Q: What does harmonic transition-state theory on rev-vdW-DF2 give for protonation of adsorbed acac by CH3OH* to form Hacac* and CH3O* on Mo(110) (Hacac: acetylacetone (enol), acac: acetylacetonate) (remark: this method missed its lab check on barriers; a lower minimum lies just before the saddle)?
A: The log10 of the forward rate constant in s⁻¹ at 200 °C, per site at unit coverages is 10.7, the log10 of the forward rate constant in s⁻¹ at 300 °C, per site at unit coverages is 10.8 and the log10 of the forward rate constant in s⁻¹ at 400 °C, per site at unit coverages is 10.8.

Q: What does harmonic transition-state theory on RPBE//rev-vdW-DF2 give for the reaction cyclo[C(CHCH)CHCHCHCHCH]* → cyclo[C(CHCH)CCHCHCHCH]* + H* on Ru(10-15)?
A: The log10 of the rate constant of the forward reaction in s⁻¹ at 200 °C is 4.5, the log10 of the rate constant of the forward reaction in s⁻¹ at 300 °C is 6.1, the log10 of the rate constant of the forward reaction in s⁻¹ at 400 °C is 7.2 and the log10 of the reverse reaction rate per site in s⁻¹ at unit coverages and 300 °C is 6.4.

Task: estimate the harmonic transition-state theory on rev-vdW-DF2 result for the reaction Rh(acac)3* → Rh(CH3C(O)CHC(CH2)O)(acac)2* + H* on Rh(111) precovered with 3.8 CO per nm² (1.57 nm² cell, acac: acetylacetonate) (remark: this method missed its lab check on clean surfaces' barriers; the barrier may be too high, as the path starts above the reactants' lowest state; may be too fast, as any rise to the separated fragments isn't counted).
Answer: log10 of the rate constant of the forward reaction in s⁻¹ at 200 °C 10.5, log10 of the rate constant of the forward reaction in s⁻¹ at 300 °C 11.1 and log10 of the rate constant of the forward reaction in s⁻¹ at 400 °C 11.5

Task: estimate the harmonic transition-state theory on rev-vdW-DF2 result for dissociation of adsorbed SiClF2 into SiF2* and Cl* on Si-terminated t-MoSi2(112) (tetragonal) (remark: this method missed its lab check on barriers; the saddle has no imaginary mode on a rigid slab).
Answer: log10 of the rate constant of the forward reaction in s⁻¹ at 200 °C 9.9, log10 of the rate constant of the forward reaction in s⁻¹ at 300 °C 10.3, log10 of the rate constant of the forward reaction in s⁻¹ at 400 °C 10.5 and log10 of the reverse reaction rate per site in s⁻¹ at unit coverages and 300 °C 8.9